Computed values

At the r2SCAN-D4//ωB97X-D3(BJ) level, the gas-phase dissociative electron attachment e⁻ + Hf(OMe)4(PH3) → Hf(OMe)4⁻ + PH3 (remark: not checked against measurements) shows a thermochemical threshold energy at 0 K of 0.72 eV. According to ωB97M-V/SMD//B3LYP-D4, aqueous Si-N scission with OH⁻ as the etching species (Si(CH3)(NH2)2-NHSiH3 cluster for SiCN) (extra explicit waters: 3, etchant: 1 M, mechanism: associative) (remark: this method missed its lab check) has a Gibbs energy of the reactant complex relative to the separated reactants (25 °C) of 28.8 kJ/mol, a Gibbs energy of the first transition state relative to the separated reactants (Si-O forms, 25 °C) of 63.9 kJ/mol, a Gibbs energy of the intermediate relative to the separated reactants (adduct, 25 °C) of 54.3 kJ/mol, a Gibbs energy of the second transition state relative to the separated reactants (Si-N breaks and H transfer, 25 °C) of 73.7 kJ/mol and a Gibbs energy of the product complex relative to the separated reactants (25 °C) of -20.8 kJ/mol. According to PBE0-D3(BJ), the gas-phase reaction Co(MeCp)(CO)2 + H2 → CoH(CO)2 + MeCpH has a magnitude of the transition state's imaginary frequency of 970 cm-1, a H-H distance in the transition state (breaking bond) of 1.140 Å, a Co-C distance in the transition state (breaking bond) of 2.140 Å, a C-H distance in the transition state (forming bond) of 1.708 Å and a Co-H distance in the transition state (forming bond) of 1.491 Å. According to rev-vdW-DF2//r2SCAN+rVV10, the reaction MoCl5 → MoCl4* + Cl* at a full inhibitor layer of acetylacetone (enol) (bound by Hacac → C5H7O2* + ½ H2; 3.4 per nm²), less one molecule per cell, on bare TiN(100) (1.78 nm² cell) (remark: not checked against measurements; an unconfirmed saddle) has a transition-state energy (relative to the separated reactants) of -2.22 eV, an activation barrier (from the adsorbed state) of 0.33 eV and a shift of the transition-state energy by the inhibitor (inhibited less uninhibited surface, each at its best site) of 2.61 eV. At the CCSD(T)//ωB97X-D3(BJ) level, gaseous Hacnac (name: 4-methylamino-3-penten-2-one) (remark: not checked against measurements; more diffuse functions might bind the anion more; the ion is at best metastable) shows an anion vertical detachment energy of 0.03 eV. According to rev-vdW-DF2//r2SCAN+rVV10, atomic H adsorbed on 4H-SiC(0001), with one OH on each top Si atom (coverage of 1.02 nm⁻²) (remark: not checked against measurements; an idealized termination) has an adsorption energy (negative if bound) of -0.06 eV and an adsorption energy (against half a free H2 molecule) of 2.37 eV. According to ωB97M-V/SMD//B3LYP-D4, the TS2 structure on the Ge–Si cleavage pathway of Ge(SiH3)(OH)2-SiH3 (a molecular model of SiGe) reacting with HCl in water (3 further explicit waters, etchant at 1 mol/L, its parts already together, direct path with no adduct; at this point: 2 H transfers) has an intrinsic atomic orbital charge on the central Ge of 1.15 e and an intrinsic atomic orbital charge on the leaving Si of -0.08 e. At the PBE0-D3(BJ)//ωB97X-D3(BJ) level, the removal of CO from gaseous RuI2(CO)3 to leave RuI2(CO)2 (remark: not checked against measurements) shows a bond dissociation energy at 0 K of 1.31 eV. At the DD-PBE0 level, interstitial oxygen in amorphous indium gallium oxide (In:Ga = 1:1) (where, in charge state 0, a peroxide bond joins an O lying 2.00 Å from Ga and 2.16 Å from In to an O lying 2.22, 2.34 and 2.53 Å from three In atoms, EF at the conduction band bottom, referenced to half the energy of O2) (remark: a learned potential made the glass; not checked against measurements, and a related check on crystals missed; a single hole may be bound too weakly; one site in one model) shows a formation energy (charge -1) of 0.17 eV. At the PBEsol on rescaled r2SCAN geometries level, an unsupported nanowire of diameter 0.8 nm with its axis along [100], made of Al2Cu (space group I4/mcm, No. 140) (21-atom Al14Cu7 repeat unit, axial transport at 300 K) (remark: not checked against measurements) shows a ballistic conductance (Fermi level shifted by -0.2 eV) of 4.01 G₀, a ballistic conductance (Fermi level shifted by -0.1 eV) of 4.06 G₀, a ballistic conductance (Fermi level shifted by +0.1 eV) of 5.69 G₀ and a ballistic conductance (Fermi level shifted by +0.2 eV) of 4.67 G₀. At the r2SCAN+rVV10 on rescaled r2SCAN geometries level, S bound to a monovacancy in W (space group Im-3m, No. 229) (S coordinated by 9 W) (remark: not checked against measurements) shows a binding energy of interstitial S to the vacancy (positive if they attract, without zero-point energy) of 7.23 eV and a binding energy of interstitial S to the vacancy (positive if they attract, with zero-point energy from r2SCAN) of 7.28 eV. At the ωB97M-V//ωB97X-D3(BJ) level, gaseous SiMe3(iPr) (name: isopropyltrimethylsilane) shows a C 2p share of the orbital emptied by vertical ionization of 62 %, a H 1s share of the orbital emptied by vertical ionization of 19 %, a Si 3p share of the orbital emptied by vertical ionization of 15 % and a root-mean-square radius of the orbital emptied by vertical ionization of 1.9 Å.